| crystal | symmetry | case | theory | remark | result |
|---|---|---|---|---|---|
| bare WC(0001), ending in W | - | ordered monolayer of the carboxylic acid C19H38O2 (R-COOH → RCOO* + ½ H2, R = octadecyl), 4.55 molecules per nm², 1 per cell | optB88-vdW on rev-vdW-DF2 geometries | this kind of calculation missed its lab check; such changes were mostly too negative; noisy by about 0.05 eV; a carboxylate has bent over, and binds through its carbon too | change in work function on coating -0.52 eV |
| Mo3Al | Pm-3n | Cu migration by the vacancy mechanism, on Mo's site, paired with a vacancy of Mo | optB86b-vdW on r2SCAN geometries | not checked against measurements | solute-vacancy binding energy (positive if they attract) 0.75 eV |
| reaction SiH₂I₂* → SiHI₂* + H* on Si-terminated tetragonal MoSi₂(112) precovered with 4.0 N(CH₃)₂ per nm² | - | slab cell with a surface area of 1.24 nm² | rev-vdW-DF2 | - | Si-H distance in the transition state (breaking bond) 1.64 Å; magnitude of the transition state's imaginary frequency (rigid slab) 4 cm-1; net Bader charge on the adsorbate in the transition state -0.47 e; zero-point correction to the forward barrier -0.07 eV |
| the reaction AlF2* → AlF* + F* on Al-terminated Ni2Al3(10-11) | - | - | rev-vdW-DF2 | this method missed its lab check | activation barrier from the adsorbed reactant 0.44 eV |
| a-GaZnO (Ga:Zn = 1:5) | - | O atom (bonded to 1 Ga and 3 Zn; 2.92 Å from the defect) at an O vacancy (charge 0; the missing O was bonded to 1 Ga and 3 Zn; nearest metals Zn at 1.4 Å, Zn at 1.8 Å, Zn at 1.9 Å, Ga at 3.0 Å and Zn at 3.4 Å) | LAK on r2SCAN geometries | such values missed their lab check; a learned potential made the glass; includes a lasting rearrangement of the glass | quadrupole coupling C_Q of ¹⁷O -4.15 MHz |
| 4H-SiC | P63mc | Al on Si's site next to Al on Si's site, 4H polytype, charge 0, spin 1, on the quasi-cubic site of Si and the quasi-cubic site of Si, about Cs symmetry, nucleus: Si with 4 C at 1.86 to 1.89 Å, 3.57 Å from the atom with the most spin, mean of 2 alike | DD-PBE0 on HSE06 geometries | the ground state is unsure; probably depends on the cell's size; the isotropic part lacks core polarization | isotropic ²⁹Si hyperfine coupling a 7.25 MHz; axial ²⁹Si hyperfine coupling b (A∥ = a + 2b) -0.32 MHz |
| monoclinic HfO2 | P21/c | Sn on Hf's site next to W on Hf's site, charge -2, spin 1, about C1 symmetry, nucleus: W with 7 O at 1.97 to 2.21 Å, part of the defect and with the most spin | PBEsol on HSE06 geometries | transition-metal guests' couplings missed their lab check; the orbital term is left out, and may be large; the isotropic part lacks core polarization | axial ¹⁸³W hyperfine coupling b (A∥ = a + 2b) -9.28 MHz |
| monoclinic ZrO₂ | - | Cl–Ga defect pair (Cl_{O}–Ga_{Zr}), charge -1, spin 1/2, on the O site with 3 Zr at a mean 2.09 Å, about C1 symmetry, nucleus: Zr with 7 O at 2.07 to 2.27 Å, 3.18 Å from the atom with the most spin | PBEsol on HSE06 geometries | not checked against measurements; this charge is never the stable one | quadrupole coupling eQVzz/h of ⁹¹Zr -11.7 MHz |